[r2SCAN] a-Ga-Zn-O (cation ratio Ga:Zn = 2:1), Ga atom (bonded to 5 O; 2.96 Å from the defect) at interstitial H (charge +1; as a hydroxyl; nearest metals Zn at 2.3 Å, Ga at 2.4 Å, Zn at 2.8 Å, Ga at 3.0 Å and Ga at 3.1 Å) (remark: not checked against measurements; a learned potential made the glass; without the cell's charged background, about 0.2 eV higher per unit of positive charge; with the core hole its sign may differ): initial-state Ga 1s core-level binding energy shift relative to the Ga average in the defect-free film = 0.04 eV, Ga 1s BE shift (initial state only, same atom, defective minus pristine) = 0.08 eV
[r²SCAN+rVV10//rev-vdW-DF2] SiH2I2(ad) → SiHI2(ad) + H(ad) on Co/Si-terminated CoSi(100) precovered with CO at 3.4 × 10¹⁴ cm⁻², 1.17 nm² surface supercell (remark: the same calculation in rev-vdW-DF2 missed its lab check on clean surfaces' barriers; the slab's lower magnetic state isn't used): reverse activation energy relative to the separately adsorbed products = 0.30 eV, transition-state energy referenced to the vapour-phase reactant = -2.34 eV
[r²SCAN+rVV10] Ru(10-10) with a terrace F coverage of 1.1 nm⁻², etch step *RuO + *F → RuOF(g) (the Ru is an adatom, and takes F from the terrace), surface unit cell of 0.92 nm² (remark: r2SCAN+rVV10's magnetism here may be an artefact): atomic charge of the reacting F atom at the transition state from Bader analysis = -0.68 e
[HSE06-D3(BJ)//r²SCAN+rVV10 with a CCSD(T) cluster correction] Si(111), with one F on each top Si atom, etch step (*Si)SiF3 + Cl(g) → *Si• + SiClF3(g) (Cl• breaking the last Si-Si back bond; once the site has reacted with 2 F2), 1.15 nm² cell (remark: not checked against measurements; an adsorbed atom starts beneath the surface; without the halogen atom's spin-orbit coupling): adsorption energy E_ads prior to reaction, with negative values for exothermic adsorption = -0.06 eV, net reaction energy including product desorption, relative to the separated reactants = -2.83 eV
[HISS + one-dimensional multiphonon theory with HSE06 coupling] anatase TiO2 (I41/amd), Ni on Ti's site, net spin 1 μB at charge +1 and 0 μB at charge 0 (remark: the same atoms are lower as another defect; a lower electronic state was found; other routes probably dominate; such values missed their lab check badly, and real capture can be far faster): direct multiphonon electron capture cross-section at 300 K, charge state +1 = 5.5e-23 cm²
[r²SCAN+rVV10] AbA AbA-stacked MoSSe bilayer with the lower layer ordered S-Mo-Se and the upper layer Se-Mo-S, from the bottom, biaxially strained by +2%, stacking written from the bottom layer up, anion sites capitalized (remark: not checked against measurements): E − E(AbA BcB) = 69.54 meV per unit cell, distance from the top atomic plane of the lower layer to the bottom atomic plane of the upper layer = 3.886 Å
[r2SCAN] amorphous indium gallium zinc oxide with an atomic ratio of In:Ga:Zn = 3:2:1, O atom (bonded to 3 In, 1 Ga and 1 Zn at 2.07 to 2.43 Å), quenched structure 5, no defects (remark: such values missed their lab check; a learned potential made the glass): ¹⁷O quadrupolar coupling constant C_Q = 1.42 MHz, EFG asymmetry parameter η = 0.73
[HSE06 on r²SCAN geometries] a-In-Ga-O (cation ratio In:Ga = 1:1), H atom (neighbours In at 1.80 Å (which has 5 O), In at 2.12 Å (5 O); nearest O at 2.60 and 2.60 Å) at interstitial H (charge -1; as H on metal; nearest metals In at 1.8 Å, In at 2.1 Å, In at 3.1 Å, Ga at 3.3 Å and Ga at 3.3 Å) (remark: such values missed their lab check, which had only other elements; a learned potential made the glass; usually not the lowest form at this charge; includes a lasting rearrangement of the glass): ²H quadrupole coupling C_Q (eQV_zz/h) = 0.068 MHz, EFG asymmetry parameter η = 0.11
[HSE06-D3//r²SCAN+rVV10] B2H6/β-Si3N4(0001) (clean surface), intact molecule, surface coverage 0.67 nm^-2 (remark: not checked against measurements; the surface is metastable, as it has a lower form; at best metastable, as a reacted form is lower in r2SCAN+rVV10): adsorbate binding energy E_b (more negative = stronger binding) = -0.90 eV
[r2SCAN] IrAl (Pm-3m), Sb on Al's site: q_Bader(Sb) = 0.93 e, atomic magnetic moment of antimony = 0 μB, relaxation volume = 9.9 Å³, minimum Sb-Ir distance = 2.63 Å, minimum Sb-Al distance = 3.05 Å
[r²SCAN+rVV10//rev-vdW-DF2] Al(Me-amd)(C2H5)2 adsorbed on Al-terminated NiAl(100), Me-amd: N,N'-dimethylacetamidinate (remark: the same calculation in rev-vdW-DF2 missed its lab check on binding energies; a bond is so stretched that an adsorbate may be little more than its pieces): free energy of adsorption with harmonic vibrational contributions at 200 °C and 10 Pa = -1.74 eV, free energy of adsorption with harmonic vibrational contributions at 300 °C and 10 Pa = -1.36 eV, free energy of adsorption with harmonic vibrational contributions at 400 °C and 10 Pa = -0.99 eV
[r2SCAN] palladium silicide (P-62m), C diffusing interstitially, rate-limiting saddle point for migration along [001], 1 Si + 4 Pd around C, Si host atoms displaced from ideal positions: minimum C-Si distance = 1.76 Å, minimum C-Pd distance = 2.03 Å, off-center displacement of C from the vacancy at the nearest ideal Si site = 1.21 Å
[LAK on r²SCAN geometries] a-In-Ga-O (cation ratio In:Ga = 1:2), O atom (bonded to 3 Ga; 3.13 Å from the defect) at an O vacancy (charge 0; the missing O was bonded to 2 In and 2 Ga; nearest metals In at 1.8 Å, Ga at 2.1 Å, Ga at 2.1 Å, In at 2.6 Å and Ga at 3.3 Å) (remark: such values missed their lab check; a learned potential made the glass): ¹⁷O quadrupolar coupling constant C_Q = 4.82 MHz
[r²SCAN+rVV10] vacuum-separated ZrO2 (001) slab containing 6 cation layers and constructed from the monoclinic structure (space group P21/c), p(2×1), clean surfaces, 1 Hf on Zr sites per 54 Å², dopants in the top cation layer (remark: not checked against measurements): mean effective coordination number (ECoN) of Hf = 5.0, avg. bond length (Hf) = 2.043 Å, average Bader charge on the hafnium atoms = 2.57 e, mean bond-vector change far from the dopant atoms = 0.00 Å
[r²SCAN ΔSCF on r²SCAN+rVV10 geometries] α-cristobalite SiO2(101) with 4.9 OCH3 per nm², N atom (in C6H6N; bonded to H and C, and to C of the surface; accepting an H bond from O, donating an H bond to O) of reacted aniline (split into C7H9N (with CH3 from the slab, with no bond to the surface) and H (on O)), coverage 0.61 per nm² (remark: not checked against measurements; other products may be lower): N 1s binding energy shift relative to N bonded to 2 H and C in gas-phase aniline = -1.31 eV, initial-state part of the N 1s shift (relative to N bonded to 2 H and C in gaseous aniline) = -0.08 eV, final-state (screening) part of the N 1s shift (relative to N bonded to 2 H and C in gaseous aniline) = -1.23 eV
[HSE06] HfSiO4 (I41/amd), P on Si's site next to Ti on Hf's site, charge -1, spin 1, about Cs symmetry, nucleus: Ti with 7 O at 2.13 to 2.46 Å, part of the defect and with the most spin: spin density integrated over the atom's Voronoi cell = 1.743 electrons, s contribution to the site's PAW-sphere spin magnetisation = 0.008 electrons, atomic p spin population ρ_p (PAW sphere) = 0.008 electrons, N_d↑ − N_d↓ in the atom's PAW sphere = 1.666 electrons
[HSE06 on r²SCAN geometries] amorphous indium gallium zinc oxide with an atomic ratio of In:Ga:Zn = 4:1:1, In atom (bonded to 6 O; to 5 O without the defect; 3.29 Å from the defect) at an O vacancy (charge +2; the missing O was bonded to 2 In and 1 Zn; nearest metals Zn at 1.9 Å, In at 1.9 Å, In at 2.3 Å, In at 3.1 Å and In at 3.2 Å) (remark: such values missed their lab check, which had only other elements; a learned potential made the glass): ¹¹⁵In C_Q = 89 MHz
[optB86b-vdW on r²SCAN geometries] Al3Sc (Pm-3m), Sb migration by the vacancy mechanism, on Al's site, paired with a vacancy of Al (remark: not checked against measurements): impurity–vacancy binding energy (positive if attractive) = 0.47 eV
[transition-state theory with Eckart tunneling on ωB97M-V//ωB97X-D3(BJ)] the gas-phase protolysis VCl4 + N2H4 → V(NH2NH)Cl3 + HCl (remark: this method missed its lab check on rates; overstated, as the saddle lies below the reactants): log10 P_rxn (per collision, T = 100 °C, high-pressure limit) = -2.3, log10 P_rxn (per collision, T = 200 °C, high-pressure limit) = -2.9, log10 P_rxn (per collision, T = 300 °C, high-pressure limit) = -3.3, log10 P_rxn (per collision, T = 400 °C, high-pressure limit) = -3.5
[binary-encounter-Bethe (BEB) theory on G0W0 levels//ωB97X-D3(BJ)] gaseous Si(CF3)3, name: tris(trifluoromethyl)silicon (remark: not checked against measurements): 12 eV total electron ionisation (EI) cross-section = 0.0724 Å², 15 eV total electron ionisation (EI) cross-section = 0.416 Å², 20 eV total electron ionisation (EI) cross-section = 2.23 Å², 30 eV total electron ionisation (EI) cross-section = 7.38 Å², 50 eV total electron ionisation (EI) cross-section = 13.3 Å², 70 eV total electron ionisation (EI) cross-section = 15.9 Å²
[LDA] Ce-alloyed polar Pca2₁ HfO2 with Ce on 12.5% of cation sites, in-plane lattice fixed to the polar phase's (111) plane at +2% biaxial strain, most stable orientation of this phase, one Hf28Ce4O64 special quasirandom structure (remark: not checked against measurements): total energy relative to the ferroelectric orthorhombic (Pca2_1) film = 0.0 meV per formula unit
[HSE06 ΔSCF on r²SCAN+rVV10 geometries] AlN(0001) with its top Al layer fully capped by OH and H2O in a 3:1 ratio, N atom (bonded to 2 C and Hf) of intact adsorbed Hf(NMe2)4, 1.00 nm⁻² coverage (remark: its lab check passed, but had no case like this; the slab has an unscreened polarization field; the surface is metastable, as it has a lower form; the slab's own field lowers the top's lines by roughly 0.55 eV against the substrate's; at best metastable, as a reacted form is lower): N 1s BE (vs. E_vac of the adsorbate-free surface, one-point calibration to experiment) = 402.09 eV, XPS chemical shift of N 1s from the substrate component = 0.20 eV
[LAK] interstitial H in a stack of amorphous Al2O3 between TiN(001) electrodes with 5.2 more O per nm², 4.4 Å from the electrode's outer plane at interface 1, in the amorphous Al2O3, 8.6×10¹³ per cm² (remark: one site in one model; includes another atom's leaving its site): Bader electrons gained by the electrode from the defect = 0.50, atoms-in-molecules (AIM) net charge on the hydrogen atom = 0.60 e
[RPBE//rev-vdW-DF2] reaction Ir(C2H4)2(acac)* → Ir(C2H4)(acac)* + C2H4* on Ir(111) precovered with 5.0 C2H5 per nm², 1.61 nm² cell, acac: acetylacetonate (remark: DFT didn't follow the whole path; the reactant is unbound in this method, so this means little): forward activation barrier from the adsorbed reactant = 3.82 eV
[r²SCAN+rVV10 with HSE06 band edges + a hydrogenic model with r²SCAN's band mass] BiSbTe3 (P2/m), P dopant on a Te site (P_Te), ordered alloy, site 2n, 1 × Sb + 2 × Bi at ⟨d⟩ = 3.04 Å (remark: an unsure finite-size correction; spin-orbit coupling matters here, and is left out; this method missed its lab check): acceptor level (0/1−) above E_v = 0.00 eV, acceptor level (0/1−) below E_c = 0.60 eV
[RPBE//r²SCAN+rVV10] Ge(100)-(2×1), with one H on each dimer atom, etch step (*Ge)GeF3 + F(g) → *Ge• + GeF4(g) (F• breaking the last Ge-Ge back bond; once the site has reacted with 2 HF), 1.28 nm² cell (remark: not checked against measurements; its electronic state is in doubt): ΔE from separated reactants to adsorbed products, prior to desorption = -3.01 eV, E_des(product) = -0.26 eV
[r²SCAN+rVV10] TiN(111), with a full layer of NH in the places of the next N, Si atom (in Cl3Si; bonded to 3 Cl, and to N of the surface) of the adsorbed product of the step N-H* + SiCl4 → N-SiCl3* + HCl, coverage 1.08 per nm² (remark: an idealized termination; the product may have lower forms): internuclear distance of the silicon-chlorine bond = 2.08 Å, d(Si–N_surf) = 1.66 Å, height above the topmost non-hydrogen atom of the adsorbate-free surface = 1.8 Å
[optB86b-vdW] bilayer of ZrSSe (S-Zr-Se from the bottom) on ZrSSe (Se-Zr-S from the bottom) in AcB AcB stacking, stacking listed bottom to top, anions in uppercase (remark: not checked against measurements): rigid-layer shear (C) mode frequency = 17.9 1/cm, LB mode frequency (rigid-layer approximation) = 36.5 1/cm
[HSE06 on r²SCAN geometries] amorphous indium gallium zinc oxide with an atomic ratio of In:Ga:Zn = 2:1:2, Zn atom (bonded to 4 O; 3.77 Å from the defect) at interstitial H (charge +1; as a hydroxyl; nearest metals Zn at 2.4 Å, Zn at 2.5 Å, Zn at 2.5 Å, In at 2.6 Å and In at 3.0 Å) (remark: such values missed their lab check; a learned potential made the glass; includes a lasting rearrangement of the glass): ⁶⁷Zn NMR quadrupolar coupling parameter C_Q = 21.1 MHz
[G0W0@ωB97X-D3(BJ)//ωB97X-D3(BJ)] gaseous AlMe(NH2)2, name: diamido(methyl)aluminium: ionization energy of occupied level 1, counted from the highest, degenerate levels grouped = 9.4 eV
[HSE06 on r²SCAN geometries] a-In-Zn-O (cation ratio In:Zn = 5:1), In atom (bonded to 5 O; to 6 O without the defect; 3.15 Å from the defect) at an O vacancy (charge +2; the missing O was bonded to 4 In; nearest metals In at 2.1 Å, In at 2.4 Å, In at 2.6 Å, In at 3.1 Å and In at 3.1 Å) (remark: such values missed their lab check, which had only other elements; a learned potential made the glass): ¹¹⁵In C_Q = 358 MHz
[HSE06 on r²SCAN+rVV10 geometries] polar orthorhombic (Pca21) Hf0.5Zr0.5O2 with La on 6.25% of the cation sites, Ce on 3.12% of the cation sites and compensating vacancies on 1.56% of the O sites, stress-free, one quasi-random Zr15Hf14La2CeO63 cell (remark: not checked against measurements): calculated E_g (counting any defect levels) = 3.96 eV